DFT results

compound  case  functional  remark  ⁷¹Ga quadrupole coupling constant (C_Q) [MHz]
a-InGaZnO4 obtained at a quenching rate of 270 K ps⁻¹  Ga atom (bonded to 4 O; 3.47 Å from the defect) at an O vacancy holding one H (charge -1; as H on metal; the missing O was bonded to 1 In and 3 Zn; nearest metals In at 1.6 Å, In at 1.8 Å, Zn at 2.0 Å, Zn at 3.6 Å and In at 3.9 Å)  LAK on r2SCAN geometries  such values missed their lab check; a learned potential made the glass; metals trap two of the electrons, and in HSE06 such forms are almost never as stable as charge +1; includes a lasting rearrangement of the glass  -10.8